First-principles data

## gaseous Cr(CO)5(SMe2), name: pentacarbonyl(dimethyl sulfide)chromium
ωB97M-V//ωB97X-D3(BJ) results
remark: not checked against measurements
AEA to a weakly bound anionic complex of fragments: 0.80 eV
VDE of the anionic complex of weakly interacting fragments: 2.40 eV